Computed values

orthorhombic Ba₃Nb₁₆O₂₃ (Cmmm) by r2SCAN meta-GGA -> formation enthalpy -2.63 eV/atom
CdZn4O5 (P21) by r2SCAN meta-GGA -> formation enthalpy -1.54 eV/atom
orthorhombic AlBO₂ (Pmmn) by HSE06 hybrid DFT -> formation enthalpy -2.17 eV/atom
Ti8O13 (R-3) by r2SCAN+U -> formation enthalpy -3.17 eV/atom
cubic RbIn₂ (Pm3̄m) by r2SCAN meta-GGA -> formation enthalpy -0.22 eV/atom
trigonal Co₃Ni₃C (P3̄m1) by DFT (PBEsol) -> formation enthalpy 0.08 eV/atom
monoclinic Ag₂TeO₂ (P2₁/m) by r2SCAN+rVV10 -> formation enthalpy -0.52 eV/atom
ZnGaSnSb3 (P2), no spin by r2SCAN+rVV10 -> formation enthalpy -0.10 eV/atom
rhombohedral In₃SnGeBiAs₂ (R3m) by r2SCAN meta-GGA -> formation enthalpy -0.16 eV/atom
LaTiTaN4 (Pbca) by r2SCAN meta-GGA -> formation enthalpy -1.54 eV/atom
LiZr2Co4Pd2In3 (Immm) by r2SCAN meta-GGA -> formation enthalpy -0.34 eV/atom
tetragonal CuInAlTe₄ (I4̄) by r2SCAN+rVV10 -> formation enthalpy -0.33 eV/atom
rhombohedral AlNb₃O₆ (R3̄c) by r2SCAN meta-GGA -> formation enthalpy -2.71 eV/atom
monoclinic TiWN₃ (C2/c) by r2SCAN meta-GGA -> formation enthalpy -0.95 eV/atom
rutile CoF₂ by r2SCAN+U -> formation enthalpy -2.36 eV/atom [experiment: formation enthalpy = -159 kcal/mol (single crystal, 298 K)]
orthorhombic Co₄Rh₅Pt (Amm2) by r2SCAN meta-GGA -> formation enthalpy -0.01 eV/atom
triclinic GaTi₂SiN₅ (P1̄), ISPIN = 1 by r2SCAN meta-GGA -> formation enthalpy -1.27 eV/atom
trigonal Sb₂Po₂Se (P3̄m1) by r2SCAN+D4 -> formation enthalpy -0.13 eV/atom
Cu5InO4 (P21/c) by r2SCAN meta-GGA -> formation enthalpy -0.78 eV/atom
Pd2SnRuTe6 (P2/m) by r2SCAN+rVV10 -> formation enthalpy -0.35 eV/atom
CdNiO2 (R-3m) by r2SCAN+U -> formation enthalpy -1.21 eV/atom
monoclinic SbS₂ (C2/m), ISPIN = 1 by r2SCAN+rVV10 -> formation enthalpy -0.16 eV/atom
BiCu3O6 (Cmmm) by r2SCAN meta-GGA -> formation enthalpy -0.72 eV/atom
monoclinic Y₂MgPdO₅ (P2/c) by r2SCAN meta-GGA -> formation enthalpy -2.84 eV/atom
antifluorite Ir₂P by r2SCAN meta-GGA -> formation enthalpy -0.47 eV/atom
triclinic GaHf₂O₄ (P1) by r2SCAN meta-GGA -> formation enthalpy -3.17 eV/atom
tetragonal LiMn₂Fe₃O₈ (P4₃2₁2) by r2SCAN+U -> formation enthalpy -1.89 eV/atom
triclinic CsAgCoF₆ (P1̄) by r2SCAN+U -> formation enthalpy -2.15 eV/atom
triclinic Ba₆Bi₂O₁₁ (P1) by r2SCAN meta-GGA -> formation enthalpy -2.33 eV/atom
monoclinic ZrNbO₄ (C2/m) by HSE06 hybrid DFT -> formation enthalpy -3.06 eV/atom
cubic TiTa₃C₄ (Pm3̄m) by r2SCAN meta-GGA -> formation enthalpy -0.81 eV/atom
orthorhombic NiFe₁₀O₁₆ (C222₁) by r2SCAN+U -> formation enthalpy -1.66 eV/atom